Simulation summary

| formula | system | functional | remark | result |
|---|---|---|---|---|
| a free-standing (-111) film of 5 cation layers cut from monoclinic (P21/c) HfO2 | with 3 HCl taken up on each face per 44 Å² cell | r²SCAN+rVV10 | not checked against measurements | mean d(M–O_4c) at the surface 2.19 Å; average q$_{Bader}$ of surface O bound to 4 cations -1.34 e; average bond length of surface OH bridging 3 metal atoms 2.23 Å; average Bader charge of surface OH bonded to 3 cations -0.70 e; average metal–H$_{2}$O bond length of surface μ_1-H$_{2}$O 2.16 Å; average Bader charge per surface H$_{2}$O with 1 cation neighbor 0.00 e |
| a free-standing (-111) film of 5 cation layers cut from monoclinic (P21/c) Hf0.5Zr0.5O2 | Hf and Zr in alternate planes, with 1 NH3 taken up on each face per 44 Å² cell | r²SCAN+rVV10 | not checked against measurements | mean d(M–O_4c) at the surface 2.19 Å; average q$_{Bader}$ of surface O bound to 4 cations -1.36 e |